Calculated properties

When a surface Zr atom (bonded to 6 O, and to S of the adsorbate; 1.2 Å below the adsorbate-free surface's top heavy atom) beside reacted MeSH (split into CH3S (on Zr) and H (on O)) on monoclinic ZrO₂(-111) hydroxylated to 4.5 bridged OH groups/nm² (coverage 0.75 per nm²) is calculated with r²SCAN on r²SCAN+rVV10 geometries (remark: other products may be lower), the ground-state Bader charge of Zr is 2.61 e and the Zr Bader charge (core-hole state, incl. hole charge) is 2.59 e.

We ran DFT (r2SCAN) on the (Zr_Si–V_O) defect complex in alpha-quartz SiO₂ [P3₂21, #154] (charge 0, atom: Zr with 3 O at 1.92 to 1.94 Å, part of the defect) (remark: the vacancy's electrons may be shared out unevenly) and found that its ground-state Bader charge of Zr is 2.41 e.

We ran DFT (r2SCAN) on the (V_O–V_Zr) defect complex in ZrHfO₄ [Pc, #7] (polar orthorhombic phase, Hf and Zr in alternate (001) planes, charge -2, on the O site with 2 Zr at 2.04 to 2.16 Å and 1 Hf at 2.13 Å, atom: Zr with 6 O at 2.00 to 2.26 Å, 2.4 Å from the defect) and found that its ground-state Bader charge of Zr is 2.62 e and its change in Zr Bader charge relative to the perfect crystal is -0.05 e.